{"compound": "IrPt on amorphous ZrO2", "method": "r²SCAN with HSE06 band edges", "remark": "a learned potential made the glass; doubtful", "hole barrier [eV]": 2.87}
{"compound": "HfSiO₄–Pt₃Au interface", "method": "r²SCAN with HSE06 band edges", "remark": "a learned potential made the glass; doubtful", "hole barrier [eV]": 3.35}
{"compound": "Al₂O₃–RhTa interface", "method": "r2SCAN meta-GGA", "remark": "a learned potential made the glass", "work function of the parted electrode [eV]": 4.17, "unrelaxed work of separation [J/m²]": 2.37}
{"compound": "In₀.₃₁₂₅Ga₀.₆₈₇₅As₀.₁₂₅Sb₀.₈₇₅/In₀.₄₃₇₅Al₀.₂₅Ga₀.₃₁₂₅As₀.₈₇₅Sb₀.₁₂₅ interface, strained to GaSb (001)", "method": "HSE06 with spin–orbit coupling", "electron barrier from the first layer into the second [eV]": -0.314, "hole barrier from the first layer into the second [eV]": 0.445, "calculated first layer's gap [eV]": 0.333, "calculated second layer's gap [eV]": 0.464}
{"compound": "Fm-3m LiCl(100) on R-3m RbLuSe2(0001)", "method": "r²SCAN+rVV10 with HSE06 band edges", "valence offset (film less substrate) [eV]": -6.05, "conduction offset (film less substrate) [eV]": -0.810}
{"compound": "t-ZrO₂(100)/ferroelectric orthorhombic HfO₂(110) interface, lattice match 2", "method": "r²SCAN+rVV10", "work of separation [J/m²]": 3.86, "shortest distance across [Å]": 2.11, "interface dipole [eV]": -0.487}
{"compound": "Fm-3m RbCl(100) on Pmc21 ScAlN2(010) [wurtzite (10-10)]", "method": "r²SCAN+rVV10 with HSE06 band edges", "valence offset (film less substrate) [eV]": -3.73, "conduction offset (film less substrate) [eV]": -1.65}
{"compound": "Hf(10-11)/Pd₃S(110) interface, lattice match 3", "method": "r²SCAN+rVV10", "work of separation [J/m²]": 4.89, "shortest distance across [Å]": 2.50, "contact potential [eV]": -1.14}
{"compound": "Gd₂BiO₂(101)/HfO₂(010) [Pbca] interface", "method": "r²SCAN+rVV10", "shortest distance across [Å]": 2.04, "interface dipole [eV]": -1.50}
{"compound": "Ir(001)/wurtzite-type ZnO(11−20) stack", "method": "r²SCAN+rVV10 with HSE06 band edges", "electron barrier [eV]": 0.535, "experimental value": "Ir on ZnO: Schottky barrier for electrons 0.69 eV ((000-1) face, O-polar, ideality factor 1.58, I-V)"}
{"compound": "F-43m CdSe(100) on P-42m AgIn5Se8(001)", "method": "r²SCAN+rVV10 with HSE06 band edges", "valence offset (film less substrate) [eV]": 1.08, "conduction offset (film less substrate) [eV]": 1.29}
{"compound": "Ge₂Sb₂Te₅(0001) covered by rhombohedral Al₂O₃(0001)", "method": "r²SCAN+rVV10 with HSE06 band edges", "valence offset (film less substrate) [eV]": -2.78, "conduction offset (film less substrate) [eV]": 5.08}
{"compound": "Fm-3m Al(111) on Fm-3m CdF2(111)", "method": "r²SCAN+rVV10", "remark": "this method failed a lab check: work of separation", "work of separation [J/m²]": 1.07}
{"compound": "Si₀.₆Nd₀.₄O₁.₁N₀.₄₇/4H-SiC gate stack", "method": "dielectric-dependent PBE0", "remark": "a learned potential made the glass; 4f levels left out", "calculated insulator gap [eV]": 5.33}
{"compound": "Ta₆CN₂", "space_group": "P-31m", "method": "r²SCAN+rVV10", "density [g/cm³]": 15.56, "energy above competing phases [meV/atom]": 21, "cohesive energy [eV/atom]": 8.43, "states at Fermi level [per eV per atom]": 0.29}
{"compound": "Be/CdSe(000-1)", "method": "r2SCAN meta-GGA", "interface energy [J/m²]": 1.24}
{"compound": "Fm-3m Ag(110) on Pmc21 AlGaN2(100) [wurtzite (11-20)], fit 3", "method": "r²SCAN+rVV10", "shortest distance across [Å]": 2.23, "interface dipole [eV]": -0.403}
{"compound": "P42/mnm MgH2(110) on R-3m LaCuO2(01-12)", "method": "r²SCAN+rVV10 with HSE06 band edges", "valence offset (film less substrate) [eV]": -0.566, "conduction offset (film less substrate) [eV]": 0.497}
{"compound": "Sc3Pt on amorphous HfO2", "method": "r2SCAN meta-GGA", "remark": "a learned potential made the glass; this method failed a lab check: effective work function on HfO₂", "effective work function [eV]": 3.33}
{"compound": "As₂Se₃(010) covered by BaSnO₃(110), lattice match 2", "method": "r²SCAN+rVV10 with HSE06 band edges", "valence offset (film less substrate) [eV]": -2.07, "conduction offset (film less substrate) [eV]": -1.45}
{"compound": "R-3m PdCoO2(0001) on P6/mmm BaAg5(0001)", "method": "r²SCAN+rVV10", "work of separation [J/m²]": 3.38, "shortest distance across [Å]": 2.17, "contact potential [eV]": 4.82}
{"compound": "Ge2Si2O7", "space_group": "C2/c", "method": "r2SCAN meta-GGA", "shear modulus [GPa]": 22, "Young's modulus [GPa]": 52}
{"compound": "Al₀.₅₆₂₅In₀.₄₃₇₅As/In₀.₃₇₅Ga₀.₆₂₅As₀.₀₆₂₅Sb₀.₉₃₇₅ interface, strained to In₀.₈₇₅Al₀.₁₂₅As (110)", "method": "HSE06 with spin–orbit coupling", "electron barrier from the first layer into the second [eV]": 0.292, "hole barrier from the first layer into the second [eV]": -1.01, "calculated first layer's gap [eV]": 1.03, "calculated second layer's gap [eV]": 0.316}
{"compound": "Pnma Nb2C(011) on Pm-3m ScF3(100)", "method": "r²SCAN+rVV10 with HSE06 band edges", "remark": "this method failed a lab check: a barrier's change between two metals on one substrate", "electron barrier [eV]": 1.87, "hole barrier [eV]": 6.92}